CuTaLaSi [Pmma]
functional: r²SCAN
cell volume per atom: 21 Å3/atom

InYN2 [P-3m1]
functional: r²SCAN
formation energy from the elements: -0.7 eV per atom

GeIr2O6 [P2/c]
functional: r²SCAN
mass per unit volume: 10.00 g/cc
decomposition energy (negative if stable): 11 meV/atom
cohesive energy: 5.14 eV per atom
total density of states (TDOS) at E_F: 0.33 per eV per atom

IrCoTi4 [Pmn2_1]
functional: r²SCAN
cell volume per atom: 16 Å3/atom

In4KAs3 [P-3m1]
functional: r²SCAN+rVV10
G-modulus: 19 GPa
elastic modulus: 50 GPa

VIrBi2Te6 [P3]
functional: r²SCAN+rVV10
mass per unit volume: 7.91 g/cc
decomposition energy (negative if stable): 79 meV/atom
cohesive energy: 3.55 eV per atom
total density of states (TDOS) at E_F: 0.44 per eV per atom

CoNiGe [P63/mmc]
functional: r²SCAN
magnetic moment: 0.0 μB per atom

ordered Hf0.5Zr2.5WRe5 [R3m]
functional: r²SCAN
bulk modulus: 259 GPa

AlGaZnO4 [C2/m]
functional: r²SCAN
magnetic moment: 0.0 μB per atom

Re2Cr2LiF15 [C2/c], (001) slab
functional: r²SCAN+U
E_surf: 0.6 J/m2

Ti2GeO3 [Imm2]
functional: r²SCAN+U
formation energy from the elements: -2.5 eV per atom

Co2Mn3Ge5 [P3m1]
functional: r²SCAN
mass per unit volume: 6.65 g/cc
decomposition energy (negative if stable): 71 meV/atom
cohesive energy: 3.96 eV per atom
total density of states (TDOS) at E_F: 0.29 per eV per atom